Simulation summary

Task: estimate the r²SCAN result for Li7NH4 [No. 139].
Answer: volume 8.5 Å³ per atom

Q: What does r²SCAN give for lithium iron(III) oxide [No. 92]?
A: The volume is 11.4 Å³ per atom.

Task: estimate the an independent-particle absorption spectrum (r2SCAN, shifted to HSE06's gap) result for calcium silicon nitride [No. 122] (gap: HSE06, wavelength: 589, thickness: 500).
Answer: calculated height of the onset of absorption above the band gap 0.18 eV, spread of the onset of absorption between polarisations 0.02 eV, absorption coefficient at 589 nm 0.00 per μm, limiting solar efficiency of a film 500 nm thick 0.0 % and Abbe number 34.4

Task: estimate the r²SCAN result for Mn4O3 [No. 111].
Answer: energy of formation -1.58 eV per atom

Task: estimate the r2SCAN+rVV10 result for EuLiCl3 [No. 63].
Answer: volume 21.6 Å³ per atom

Task: estimate the r²SCAN result for Be15Ni2Sc2 [No. 166].
Answer: volume 9.7 Å³ per atom

Task: estimate the r2SCANh result for Mg5Al2O8 [R3m].
Answer: net moment 0.00 μB per atom

Q: What does r2SCAN+rVV10 give for Hf2Bi2S7 [No. 164]?
A: The volume is 24.2 Å³ per atom.

Q: What does r²SCAN give for CsMnNbSe4 [I-4]?
A: The volume is 34.0 Å³ per atom.

Measurements on CuGaS2 (I-42d) find a density of 4.29 g/cm³ (chalcopyrite).
Q: What does PBE give for chalcopyrite copper gallium sulfide?
A: The density is 4.27 g/cm³, the energy above competing phases is -111 meV/atom and the cohesive energy is 3.65 eV/atom.

Task: estimate the an optimally tuned hybrid (PBE-based, with a spin-orbit correction) result for Ag2SrSiS4 [No. 121].
Answer: calculated excess of the least direct gap over the band gap, by the optimally tuned hybrid 0.59 eV

Q: What does PBE give for lithium hydride [No. 160]?
A: The net moment is 0.00 μB per atom.

Q: What does r2SCAN+U give for Mn2YCaO6 [No. 31]?
A: The largest atomic moment is 3.11 μB, the magnetisation is 0.76 T, the size of the spin polarisation at Fermi level is 100 % and the lead of parallel spins over the best other order is 28.7 meV per magnetic atom.

Task: estimate the r²SCAN result for Mn3Ba2Li3As5 [No. 119].
Answer: energy of formation -0.88 eV per atom

Task: estimate the r²SCAN result for LiPdVO4 [Imma].
Answer: density 4.28 g/cm³, energy above competing phases 88 meV/atom and cohesive energy 4.99 eV/atom

Q: What does r²SCAN give for Ni3Ta [No. 221]?
A: The density is 12.21 g/cm³, the energy above competing phases is 176 meV/atom, the cohesive energy is 5.64 eV/atom and the states at Fermi level is 1.69 per eV per atom.